We ran PBEsol on Rh self-diffusion along the Σ5 (001) twist grain boundary in fcc Rh (remark: the same calculation in r2SCAN missed its lab check; may depend on the cell's width) and found that its SIA formation energy of Rh is 1.78 eV.